First-principles data

Crystal, Space group, System, Method, Result
Mg4YPt2, "P42/mnm, tetragonal", "neutral V_Pt center, supercell of 28 atoms", r2SCAN+SOC, mean density of states in a window of roughly ±0.4 eV centred on EF 0.513 states/eV per atom
Ni7B3, "P63mc, hexagonal", "neutral V_Ni center (site 1 of 3), supercell of 40 atoms", r2SCAN-L, mean density of states in a window of roughly ±0.4 eV centred on EF 0.601 states/eV per atom
Ir2Co4Pt, "C2, monoclinic", -, vdW-DF2, mean density of states in a window of roughly ±0.4 eV centred on EF 1.488 states/eV per atom; degree of spin polarisation around EF -15.46 %; highest spin magnetic moment among all atomic sites 1.558 μB
UWB4, Cmmm, "neutral U vacancy, 24-atom cell", DFT-HSE06, mean density of states in a window of roughly ±0.4 eV centred on EF 0.172 states/eV per atom; degree of spin polarisation around EF 22.84 %; highest spin magnetic moment among all atomic sites 1.635 μB
TiFePd4, "Cmmm, orthorhombic", "neutral V_Pd center (site 1 of 2), supercell of 36 atoms", DFT-PBEsol, mean density of states in a window of roughly ±0.4 eV centred on EF 0.782 states/eV per atom; degree of spin polarisation around EF -43.88 %; M_tot per cell 15.21 μB; highest spin magnetic moment among all atomic sites 2.668 μB
Ta2Mo2CN, P-3m1, -, vdW-DF3-opt1, mean density of states in a window of roughly ±0.4 eV centred on EF 0.558 states/eV per atom
Ba2SrFe3O9, "P-3m1, trigonal", -, r2SCAN+rVV10, mean density of states in a window of roughly ±0.4 eV centred on EF 0.158 states/eV per atom; degree of spin polarisation around EF 31.20 %; highest spin magnetic moment among all atomic sites 3.404 μB
Ti5NbAl6, "Immm, orthorhombic", -, TM, mean density of states in a window of roughly ±0.4 eV centred on EF 0.790 states/eV per atom
BaLaAu2Zn2, P-3m1, "In substituting for Zn, 1 in 8", DFT-HSE06, mean density of states in a window of roughly ±0.4 eV centred on EF 0.623 states/eV per atom
L12 VCo3, -, -, DFT (LDA), mean density of states in a window of roughly ±0.4 eV centred on EF 1.036 states/eV per atom
Y3ZnAl2, "P-3m1, trigonal", -, DFT-r2SCAN, mean density of states in a window of roughly ±0.4 eV centred on EF 0.486 states/eV per atom
AgSn2TeSe3, "R-3m, rhombohedral", -, DFT-HSE06, mean density of states in a window of roughly ±0.4 eV centred on EF 0.356 states/eV per atom